First-principles data

We ran DFT-PBEsol on L21 Ni2MnGa (+4.5% biaxial strain in the (111) plane, other dimensions held) and found that its magnetic moment per atom is 1.04 μ_B/atom. Experiment gives unstrained Ni2MnGa (Fm-3m) a saturation moment per atom of 1 μB (bulk samples).

We ran RPBE on Mn2OSe (space group P-4m2) and found that its magnetic moment per atom is 0.00 μ_B/atom.

We ran DFT-r2SCAN on Co2SSe (space group C222) (on the lattice of Fe2SSe) and found that its magnetic moment per atom is 0.00 μ_B/atom.

We ran vdW-DF-cx on tetragonal perovskite calcium manganese oxide and found that its magnetic moment per atom is 0.00 μ_B/atom.

We ran DFT-PBEsol on double perovskite Ba2NiMoO6 (remark: not the ground state) and found that its magnetic moment per atom is 0.20 μ_B/atom.

When Mn3Fe5 (space group Cmm2) (at 6 GPa) is calculated with DFT-PBEsol, the magnetic moment per atom is 1.55 μ_B/atom.

We ran WC on MnGeS2 (space group C2/m) (-1.5% biaxial strain in the (001) plane, other dimensions held) and found that its magnetic moment per atom is 0.00 μ_B/atom.

We ran PBE+U on NaLiNi2O4 (space group Imma) and found that its magnetic moment per atom is 0.25 μ_B/atom.

We ran DFT-r2SCAN on NaCa2Co3O6 (space group Fmmm) and found that its magnetic moment per atom is 0.00 μ_B/atom.

We ran DFT-r2SCAN on AgNi2F7 (space group C2/c) and found that its magnetic moment per atom is 0.25 μ_B/atom.

We ran LDA (VWN) on a two-dimensional structure of MnTe (manganese monotelluride) and found that its magnetic moment per atom is 0.71 μ_B/atom.

When a two-dimensional structure of H2MnO2 (+2% biaxial strain in its plane) is calculated with PW91, the magnetic moment per atom is 1.00 μ_B/atom.

We ran DFT-PBE on Fe12Co9Ga2B6 (space group Fm-3m) and found that its magnetic moment per atom is 1.13 μ_B/atom.

We ran DFT-PBE on MnP2FeO6 (space group R3) (-1.5% biaxial strain in the (0001) plane, other dimensions held) and found that its magnetic moment per atom is 0.10 μ_B/atom.

We ran DFT-r2SCAN on Fe2OSe (space group R-3m) and found that its magnetic moment per atom is 1.85 μ_B/atom.

When CsCl-type CoTi is calculated with DFT-r2SCAN, the magnetic moment per atom is 0.45 μ_B/atom.

We ran r2SCAN+rVV10 on Pd4Ni3 (space group R-3m) (+3% biaxial strain in the (0001) plane) and found that its magnetic moment per atom is 0.56 μ_B/atom.

We ran DFT-r2SCAN on Mg2FeNi3O8 (space group R-3m) and found that its magnetic moment per atom is 0.57 μ_B/atom.

When HfTi2VO8 (space group P2) (+1.6% biaxial strain in the (010) plane) is calculated with PBE+U, the magnetic moment per atom is 0.08 μ_B/atom.

We ran DFT-r2SCAN on layered perovskite dipotassium manganese tetrafluoride (+1% biaxial strain in the (001) plane) and found that its magnetic moment per atom is 0.00 μ_B/atom.

When NiFe2 (space group Fm-3m) is calculated with LAK, the magnetic moment per atom is 2.29 μ_B/atom.

We ran DFT-PBEsol on MnPtNi6 (space group P4/mmm) (on the lattice of MnCoNi6) and found that its magnetic moment per atom is 0.72 μ_B/atom.

When a two-dimensional structure of Fe2AsCl is calculated with DFT-PBEsol, the magnetic moment per atom is 1.18 μ_B/atom.

We ran DFT-PBE on Zr2Fe3Ge (space group P6_3/mmc) (spins alternating (0001) planes) and found that its magnetic moment per atom is 0.00 μ_B/atom.

We ran PBEsol+D3 on CuSn3O4 (space group Pmm2) (at 4.5 GPa) and found that its magnetic moment per atom is 0.00 μ_B/atom.

We ran revTPSS on Hf2ZrVO8 (space group Pmm2) and found that its magnetic moment per atom is 0.08 μ_B/atom.

We ran PBE+U on LiCr8O13 (space group R-3) and found that its magnetic moment per atom is 1.04 μ_B/atom.

When Heusler Co2VSi is calculated with DFT-r2SCAN, the magnetic moment per atom is 0.75 μ_B/atom.

When AgMoP2Se6 (space group C2) is calculated with DFT (LDA), the magnetic moment per atom is 0.29 μ_B/atom.

We ran LDA (VWN) on CoNiAl2 (space group P4/mmm) and found that its magnetic moment per atom is 0.05 μ_B/atom.

When Sr2CoMoO6 (space group Fm-3m) (at 4.5 GPa) is calculated with DFT-PBEsol, the magnetic moment per atom is 0.30 μ_B/atom.

When TiCrO4 (space group Pmn2_1) (+1.5% shear strain between [010] and [001]) is calculated with DFT-PBEsol, the magnetic moment per atom is 0.33 μ_B/atom.